Q: What does r2SCAN give for an In atom (neighbours O at 2.11, 2.12, 2.15, 2.22, 2.24 and 2.42 Å; nearest metal Zn at 2.93 Å; 4.68 Å from the defect) at an O vacancy (charge +1; the missing O was bonded to 1 Ga and 3 Zn; nearest metals Ga at 1.9 Å, Zn at 2.1 Å, Zn at 2.8 Å, Zn at 3.1 Å and Ga at 3.3 Å) in a-InGaZnO₄ model prepared by cooling at 3 K/ps (remark: not checked against measurements; a learned potential made the glass; it may ionize in a larger cell; this method's Ga and In couplings were 30 to 70% too small in two measured radicals; the isotropic part lacks core polarization; this form is never the stable one in HSE06)?
A: The isotropic hyperfine interaction with the indium-115 nucleus is 57.6 MHz, the weakest principal hyperfine coupling to the indium-115 nucleus is 56.6 MHz, the intermediate-magnitude principal value of the ¹¹⁵In hyperfine tensor is 56.9 MHz and the principal ¹¹⁵In hyperfine coupling constant of greatest magnitude is 59.4 MHz.

Q: What does LAK on r2SCAN geometries give for an In atom (neighbours O at 2.07, 2.09, 2.10 and 2.14 Å; H at 1.93 Å; nearest metal Ga at 3.22 Å; 1.93 Å from the defect) at an O vacancy holding one H (charge 0; as H on metal; the missing O was bonded to 2 In and 1 Ga; nearest metals In at 1.8 Å, Ga at 1.9 Å, In at 2.4 Å, Ga at 3.2 Å and Ga at 3.3 Å) in amorphous In-Ga mixed oxide with a molar In-to-Ga ratio of 1:2 (remark: not checked against measurements; a learned potential made the glass; it may ionize in a larger cell; the isotropic part lacks core polarization; this form is never the stable one in HSE06)?
A: The isotropic hyperfine interaction with the indium-115 nucleus is 974 MHz, the weakest principal hyperfine coupling to the indium-115 nucleus is 937 MHz, the intermediate-magnitude principal value of the ¹¹⁵In hyperfine tensor is 940 MHz and the principal ¹¹⁵In hyperfine coupling constant of greatest magnitude is 1046 MHz.

Task: estimate the LAK on r2SCAN geometries result for an In atom (neighbours O at 2.12, 2.13, 2.15, 2.21 and 2.24 Å; nearest metal Ga at 3.05 Å; 2.33 Å from the defect) at an O vacancy (charge +1; the missing O was bonded to 2 In and 2 Ga; nearest metals Ga at 1.9 Å, In at 2.3 Å, Ga at 2.5 Å, In at 2.8 Å and In at 3.6 Å) in amorphous mixed oxide of indium, gallium and zinc in the atomic proportions 2:3:1 (remark: not checked against measurements; a learned potential made the glass; it may ionize in a larger cell; the isotropic part lacks core polarization; this form is never the stable one in HSE06).
Answer: isotropic hyperfine interaction with the indium-115 nucleus 251 MHz, weakest principal hyperfine coupling to the indium-115 nucleus 237 MHz, intermediate-magnitude principal value of the ¹¹⁵In hyperfine tensor 239 MHz and principal ¹¹⁵In hyperfine coupling constant of greatest magnitude 276 MHz

Task: estimate the r2SCAN result for an In atom (neighbours O at 2.13, 2.13, 2.17, 2.23, 2.30 and 2.51 Å; nearest metal In at 3.16 Å; 5.2 Å from the defect) at an O vacancy (charge +1; the missing O was bonded to 4 In; nearest metals In at 2.0 Å, In at 2.4 Å, In at 2.6 Å, In at 2.6 Å and Zn at 3.3 Å) in amorphous In-Ga-Zn oxide (In:Ga:Zn = 5:1:3) (remark: not checked against measurements; a learned potential made the glass; it may ionize in a larger cell; this method's Ga and In couplings were 30 to 70% too small in two measured radicals; the isotropic part lacks core polarization).
Answer: isotropic hyperfine interaction with the indium-115 nucleus 118 MHz, weakest principal hyperfine coupling to the indium-115 nucleus 116 MHz, intermediate-magnitude principal value of the ¹¹⁵In hyperfine tensor 116 MHz and principal ¹¹⁵In hyperfine coupling constant of greatest magnitude 121 MHz

Task: estimate the HSE06 on r2SCAN geometries result for an In atom (neighbours O at 2.08, 2.14, 2.23, 2.26, 2.27 and 2.36 Å; nearest metal Zn at 2.99 Å; 5.22 Å from the defect) at an O vacancy holding one H (charge 0; as H on metal; the missing O was bonded to 1 Ga and 2 Zn; nearest metals Ga at 1.8 Å, Zn at 2.1 Å, Zn at 2.7 Å, Zn at 2.8 Å and Zn at 3.7 Å) in amorphous mixed oxide of indium, gallium and zinc in the atomic proportions 1:1:2 (remark: not checked against measurements; a learned potential made the glass; it may ionize in a larger cell; this method's Ga and In couplings were 30 to 70% too small in two measured radicals; the isotropic part lacks core polarization; this form is never the stable one in HSE06).
Answer: isotropic hyperfine interaction with the indium-115 nucleus 119 MHz, weakest principal hyperfine coupling to the indium-115 nucleus 117 MHz, intermediate-magnitude principal value of the ¹¹⁵In hyperfine tensor 117 MHz and principal ¹¹⁵In hyperfine coupling constant of greatest magnitude 122 MHz

Task: estimate the LAK on r2SCAN geometries result for an In atom (neighbours O at 2.11, 2.14, 2.14, 2.17 and 2.27 Å; H at 2.18 Å; nearest metal Zn at 3.03 Å; 2.18 Å from the defect) at interstitial H (charge 0; as H on metal; nearest metals Zn at 1.7 Å, In at 2.2 Å, Zn at 2.3 Å, Zn at 2.7 Å and In at 3.2 Å) in amorphous In-Zn mixed oxide with a molar In-to-Zn ratio of 1:2 (remark: a learned potential made the glass; the structure isn't a minimum in HSE06; the isotropic part lacks core polarization; this form is never the stable one in HSE06).
Answer: isotropic hyperfine interaction with the indium-115 nucleus -133 MHz, weakest principal hyperfine coupling to the indium-115 nucleus -126 MHz, intermediate-magnitude principal value of the ¹¹⁵In hyperfine tensor -134 MHz and principal ¹¹⁵In hyperfine coupling constant of greatest magnitude -137 MHz

Q: What does HSE06 on r2SCAN geometries give for an In atom (neighbours O at 2.11, 2.15, 2.18, 2.20 and 2.21 Å; nearest metal In at 3.13 Å; 2.14 Å from the defect) at an O vacancy (charge +1; the missing O was bonded to 3 In and 1 Ga; nearest metals In at 1.9 Å, In at 2.1 Å, Ga at 2.2 Å, In at 2.7 Å and Ga at 3.3 Å) in amorphous In-Ga oxide (In:Ga = 2:1) (remark: not checked against measurements; a learned potential made the glass; this method's Ga and In couplings were 30 to 70% too small in two measured radicals; the isotropic part lacks core polarization; this form is never the stable one in HSE06)?
A: The isotropic hyperfine interaction with the indium-115 nucleus is 864 MHz, the weakest principal hyperfine coupling to the indium-115 nucleus is 819 MHz, the intermediate-magnitude principal value of the ¹¹⁵In hyperfine tensor is 821 MHz and the principal ¹¹⁵In hyperfine coupling constant of greatest magnitude is 951 MHz.

Task: estimate the LAK on r2SCAN geometries result for an In atom (neighbours O at 2.09, 2.09, 2.11, 2.24, 2.30 and 2.51 Å; nearest metal Zn at 3.23 Å; 2.45 Å from the defect) at interstitial H (charge 0; as H on metal; nearest metals Zn at 1.7 Å, In at 2.5 Å, In at 2.7 Å, Zn at 2.9 Å and In at 3.1 Å) in amorphous In-Ga-Zn oxide (In:Ga:Zn = 4:1:1) (remark: a learned potential made the glass; the structure isn't a minimum in HSE06; the isotropic part lacks core polarization; this form is never the stable one in HSE06).
Answer: isotropic hyperfine interaction with the indium-115 nucleus -98.0 MHz, weakest principal hyperfine coupling to the indium-115 nucleus -95.0 MHz, intermediate-magnitude principal value of the ¹¹⁵In hyperfine tensor -98.0 MHz and principal ¹¹⁵In hyperfine coupling constant of greatest magnitude -102 MHz

Q: What does r2SCAN give for an In atom (neighbours O at 2.08, 2.10, 2.13, 2.18 and 2.23 Å; nearest metal In at 3.12 Å; 4.67 Å from the defect) at an O vacancy (charge +1; the missing O was bonded to 3 In; nearest metals In at 1.5 Å, In at 1.9 Å, In at 3.4 Å, Zn at 3.5 Å and In at 3.5 Å) in amorphous In-Zn oxide (In:Zn = 2:1) (remark: not checked against measurements; a learned potential made the glass; it may ionize in a larger cell; this method's Ga and In couplings were 30 to 70% too small in two measured radicals; the isotropic part lacks core polarization; this form is never the stable one in HSE06)?
A: The isotropic hyperfine interaction with the indium-115 nucleus is 114 MHz, the weakest principal hyperfine coupling to the indium-115 nucleus is 112 MHz, the intermediate-magnitude principal value of the ¹¹⁵In hyperfine tensor is 112 MHz and the principal ¹¹⁵In hyperfine coupling constant of greatest magnitude is 118 MHz.

Q: What does HSE06 on r2SCAN geometries give for the metal with the most spin at an O vacancy (charge +1) in amorphous mixed oxide of indium, gallium and zinc in the atomic proportions 2:1:3 (remark: not checked against measurements; a learned potential made the glass; this method's Ga and In couplings were 30 to 70% too small in two measured radicals; the isotropic part lacks core polarization; such forms are almost never the stable ones; some sites may ionize in a larger cell; some sites aren't minima in HSE06)?
A: The isotropic ¹¹⁵In hyperfine coupling (mean over 10 sites where that is In) is 3615 MHz, the minimum isotropic ¹¹⁵In hyperfine coupling constant among 10 sites where that atom is In is 2306 MHz, the ¹¹⁵In isotropic hyperfine constant A_iso (highest of the 10 sites at which that atom is In) is 5116 MHz and the scatter (1σ) of the isotropic ¹¹⁵In hyperfine coupling (over 10 sites where that is In) is 916 MHz.

Q: What does LAK on r2SCAN geometries give for an In atom (neighbours O at 2.15, 2.16, 2.17, 2.23, 2.26 and 2.34 Å; nearest metal Ga at 3.10 Å; 4.9 Å from the defect) at an O vacancy holding one H (charge 0; as H on metal; the missing O was bonded to 2 Ga and 1 Zn; nearest metals Ga at 1.7 Å, Ga at 2.0 Å, Zn at 2.2 Å, Ga at 3.3 Å and Ga at 3.3 Å) in amorphous mixed oxide of indium, gallium and zinc in the atomic proportions 1:4:1 (remark: not checked against measurements; a learned potential made the glass; it may ionize in a larger cell; the isotropic part lacks core polarization; this form is never the stable one in HSE06)?
A: The isotropic hyperfine interaction with the indium-115 nucleus is 244 MHz, the weakest principal hyperfine coupling to the indium-115 nucleus is 241 MHz, the intermediate-magnitude principal value of the ¹¹⁵In hyperfine tensor is 242 MHz and the principal ¹¹⁵In hyperfine coupling constant of greatest magnitude is 250 MHz.

Q: What does HSE06 on r2SCAN geometries give for an In atom (neighbours O at 2.09, 2.14, 2.16, 2.18, 2.21 and 2.31 Å; nearest metal In at 3.16 Å; 4.62 Å from the defect) at an O vacancy (charge +1; the missing O was bonded to 1 In, 2 Ga and 1 Zn; nearest metals Ga at 1.8 Å, In at 1.9 Å, Ga at 2.5 Å, Zn at 2.6 Å and Ga at 3.8 Å) in amorphous mixed oxide of indium, gallium and zinc in the atomic proportions 1:2:1 (remark: not checked against measurements; a learned potential made the glass; this method's Ga and In couplings were 30 to 70% too small in two measured radicals; the isotropic part lacks core polarization; this form is never the stable one in HSE06)?
A: The isotropic hyperfine interaction with the indium-115 nucleus is 70.7 MHz, the weakest principal hyperfine coupling to the indium-115 nucleus is 67.8 MHz, the intermediate-magnitude principal value of the ¹¹⁵In hyperfine tensor is 68.1 MHz and the principal ¹¹⁵In hyperfine coupling constant of greatest magnitude is 76.1 MHz.

Q: What does LAK on r2SCAN geometries give for an In atom (neighbours O at 2.15, 2.16, 2.18, 2.23, 2.24 and 2.38 Å; nearest metal Ga at 3.04 Å; 5.19 Å from the defect) at an O vacancy (charge +1; the missing O was bonded to 1 In, 1 Ga and 1 Zn; nearest metals In at 1.9 Å, Zn at 2.2 Å, Ga at 2.8 Å, Zn at 3.1 Å and Zn at 3.3 Å) in amorphous mixed oxide of indium, gallium and zinc in the atomic proportions 1:1:4 (remark: not checked against measurements; a learned potential made the glass; it may ionize in a larger cell; the isotropic part lacks core polarization; this form is never the stable one in HSE06)?
A: The isotropic hyperfine interaction with the indium-115 nucleus is 122 MHz, the weakest principal hyperfine coupling to the indium-115 nucleus is 121 MHz, the intermediate-magnitude principal value of the ¹¹⁵In hyperfine tensor is 121 MHz and the principal ¹¹⁵In hyperfine coupling constant of greatest magnitude is 124 MHz.

Q: What does HSE06 on r2SCAN geometries give for an In atom (neighbours O at 2.04, 2.08, 2.08, 2.24 and 2.25 Å; nearest metal Ga at 3.06 Å; 5.02 Å from the defect) at an O vacancy (charge +1; the missing O was bonded to 3 Ga; nearest metals Ga at 1.7 Å, Ga at 1.8 Å, Ga at 1.9 Å, Zn at 3.5 Å and Zn at 3.5 Å) in amorphous In-Ga-Zn oxide (In:Ga:Zn = 1:3:2) (remark: not checked against measurements; a learned potential made the glass; this method's Ga and In couplings were 30 to 70% too small in two measured radicals; the isotropic part lacks core polarization; this form is never the stable one in HSE06)?
A: The isotropic hyperfine interaction with the indium-115 nucleus is 61.6 MHz, the weakest principal hyperfine coupling to the indium-115 nucleus is 59.0 MHz, the intermediate-magnitude principal value of the ¹¹⁵In hyperfine tensor is 59.5 MHz and the principal ¹¹⁵In hyperfine coupling constant of greatest magnitude is 66.2 MHz.

Task: estimate the r2SCAN result for an In atom (neighbours O at 2.08, 2.09, 2.09, 2.19 and 2.26 Å; nearest metal In at 3.14 Å; 4.9 Å from the defect) at an O vacancy (charge +1; the missing O was bonded to 2 In and 1 Ga; nearest metals Ga at 1.7 Å, In at 2.1 Å, In at 2.4 Å, Ga at 3.4 Å and Zn at 3.5 Å) in amorphous mixed oxide of indium, gallium and zinc in the atomic proportions 3:1:2 (remark: not checked against measurements; a learned potential made the glass; this method's Ga and In couplings were 30 to 70% too small in two measured radicals; the isotropic part lacks core polarization; this form is never the stable one in HSE06).
Answer: isotropic hyperfine interaction with the indium-115 nucleus 136 MHz, weakest principal hyperfine coupling to the indium-115 nucleus 131 MHz, intermediate-magnitude principal value of the ¹¹⁵In hyperfine tensor 132 MHz and principal ¹¹⁵In hyperfine coupling constant of greatest magnitude 145 MHz

Task: estimate the LAK on r2SCAN geometries result for an In atom (neighbours O at 2.10, 2.18, 2.18, 2.22, 2.25 and 2.34 Å; nearest metal Zn at 2.98 Å; 3.66 Å from the defect) at interstitial H (charge 0; as H on metal; nearest metals Zn at 1.7 Å, In at 1.9 Å, In at 3.4 Å, In at 3.5 Å and Zn at 3.6 Å) in amorphous mixed oxide of indium, gallium and zinc in the atomic proportions 3:1:1 (remark: a learned potential made the glass; the structure isn't a minimum in HSE06; the isotropic part lacks core polarization; this form is never the stable one in HSE06).
Answer: isotropic hyperfine interaction with the indium-115 nucleus -63.6 MHz, weakest principal hyperfine coupling to the indium-115 nucleus -62.0 MHz, intermediate-magnitude principal value of the ¹¹⁵In hyperfine tensor -63.8 MHz and principal ¹¹⁵In hyperfine coupling constant of greatest magnitude -65.0 MHz